When Pd6SiGe2 (P3) is calculated with AM05, the E_f is -0.7 eV atom⁻¹.

When Mg3Al2Cd2 (Cm) is calculated with DFT (LDA), the E_f is 0.0 eV atom⁻¹.